{"formula": "MnNb2TiP2", "sg": "Pmn21", "xc": "DFT-PBEsol", "atomic volume [Å³/atom]": 13.8}
{"formula": "TiHfSi4", "sg": "Amm2", "xc": "DFT-r2SCAN", "atomic volume [Å³/atom]": 15.2}
{"formula": "TiVO4", "sg": "Cm", "xc": "DFT (LDA)", "atomic volume [Å³/atom]": 11.1}
{"formula": "GaAlIn8As10", "sg": "Pm", "xc": "DFT-PBEsol", "atomic volume [Å³/atom]": 27.2}